DFT results

We ran r²SCAN + T-matrix and Boltzmann transport on Hf on C's site in 4H-SiC (P63mc) (4H polytype, hexagonal (h) C site, charge +2, Hf relaxed off the site, like an interstitial beside a vacancy, no free-carrier scattering, 1e20 defects/cm³) (remark: this method missed its lab check on dopants that give free carriers; the defect's scattering is probably a little low) and found that its lattice thermal conductivity at 300 K (perpendicular to c) is 96.2 W/(m K) and its lattice thermal conductivity at 300 K (along c) is 89.9 W/(m K).